With PBEsol on HSE06 geometries, we obtain for the Nᵢ-P(Si) complex in 4H-carborundum (4H polytype, charge +1, spin 1/2, on the quasi-cubic site of Si, about C1 symmetry, nucleus: C with 1 N at 1.36 Å, 1 P at 1.73 Å and 1 Si at 1.82 Å, with the most spin) an A_iso(¹³C) of 49.1 MHz, a dipolar ¹³C hyperfine coupling constant T (A∥ = a_iso + 2T) of 58.1 MHz and an integrated spin magnetization in the atom's Voronoi volume of 0.586 electrons.